With r²SCAN+rVV10, we obtain for a substrate-free HfO₂ film 8 cation layers thick, cut parallel to the (011) plane of the non-polar Pbcn crystal (hkl in the 4.9 × 5.7 × 5.2 Å cell setting, 2 H₂O/38 Å² adsorbed on each face) (remark: not checked against measurements; sensitive to the arrangement of H) a ⟨q_Bader⟩ of cations in cation layer 7 (numbered from the higher-E_vac side) of 2.67 e and a ⟨q_Bader⟩ of cations in cation layer 8 (numbered from the higher-E_vac side) of 2.64 e.